Calculated properties

[r2SCAN+rVV10] free-standing (010) slab of monoclinic (P21/c) ZrO₂ with 6 cation layers, bare surfaces (remark: not checked against measurements): polar displacement of the cations relative to the anions in the film's middle (in-plane magnitude) = 0.046 Å, polar displacement of the cations relative to the anions in the film's middle (out-of-plane magnitude) = 0.000 Å
[r2SCAN+rVV10] a free-standing (-101) film of 8 cation layers cut from monoclinic (P21/c) Hf0.5Zr0.5O2, Hf and Zr in alternate planes, 2×1 cell, bare (remark: not checked against measurements): polar displacement of the cations relative to the anions in the film's middle (in-plane magnitude) = 0.043 Å, polar displacement of the cations relative to the anions in the film's middle (out-of-plane magnitude) = 0.000 Å